DFT results

- a-InGaZnO4, Zn atom (bonded to 4 O at 1.89 to 2.01 Å) (the higher in coupling of 2 such), undefected host, quenched structure no. 6: r2SCAN with semicore states (remark: such values missed their lab check; a learned potential made the glass) quadrupole coupling C_Q of ⁶⁷Zn 29.9 MHz